Simulation summary

At the r2SCAN+rVV10 level, a free-standing (110) film of 6 cation layers cut from monoclinic (P21/c) Hf0.5Zr0.5O2 (Hf and Zr in alternate planes, bare) (remark: not checked against measurements; the k-mesh can miss a band edge) shows a VBM depth below the mean vacuum level of the two faces of 6.00 eV, an E_vac − E_CBM averaged over both faces of 1.83 eV and a computed band gap (counting any surface states) of 4.18 eV.
At the one-shot HSE06 on r2SCAN+rVV10 orbitals and geometries level, an antipolar Pbca ZrO2 (011) slab in vacuum (12 cation layers) (indices defined for lattice constants 10.1, 5.3, 5.1 Å, nothing adsorbed) (remark: not checked against measurements; the k-mesh can miss a band edge) shows a VBM depth below the mean vacuum level of the two faces of 7.38 eV, an E_vac − E_CBM averaged over both faces of 2.02 eV and a computed band gap (counting any surface states) of 5.36 eV.
According to r2SCAN+rVV10, a vacuum-separated HfO2 (111) slab containing 8 cation planes and constructed from the non-centrosymmetric orthorhombic structure (space group Pca2_1) (polar axis along c, 4 H2O adsorbed on each surface per 45 Å² cell) (remark: the same calculation in HSE06 missed its lab check; some molecules are loosely bound and turn easily; sensitive to the arrangement of H; the k-mesh can miss a band edge) has a bulk-referenced IP on the positive side of the polarization of 4.28 eV and a bulk-referenced IP on the negative side of the polarization of 7.46 eV.